{"formula": "non-crystalline HfO₂ with 6.7 surface OH groups per square nanometer", "case": "reaction Hf(NMe2)4 → HfC8H24N4(H)* (in which the surface's O-H bond parts, with what it took from the surface in brackets; Hf(NMe2)4 = tetrakis(dimethylamido)hafnium) at a full inhibitor layer of 1-octanethiol (bound by OctSH + OH* → C8H17S* + H2O; 4.2 per nm²), less one molecule per cell,, cell footprint 1.19 nm², gas pressure set to 10 Pa", "xc": "transition-state theory on optB88-vdW//r2SCAN+rVV10", "remark": "not checked against measurements; from a constrained structure, not a true saddle; one patch of a glass that a learned potential made; the top may be a constrained point on the way into the layer; with estimated vibrations", "Arrhenius activation energy of the surface reaction starting from the adsorbed state at 250 °C [eV]": 0.71, "log10 of the forward rate constant from the adsorbed state (s⁻¹) at 250 °C": 3.0, "log10 of the rate constant of the reverse reaction in s⁻¹ at 250 °C": 1.7, "log10 of the one-way (forward) rate per site in s⁻¹ at 250 °C, with no reverse reaction": -2.8}
{"formula": "bare TiN(100) surface", "case": "inhibitor layer of acetone (bound by acetone → C3H5O* + ½ H2), simulation cell cross-section 1.78 nm²", "xc": "rev-vdW-DF2//r2SCAN+rVV10", "remark": "r2SCAN+rVV10 missed its lab check on layers' densities and losses", "incremental reaction energy per molecule from 0 to 0.6 molecules per nm² [eV]": -1.12}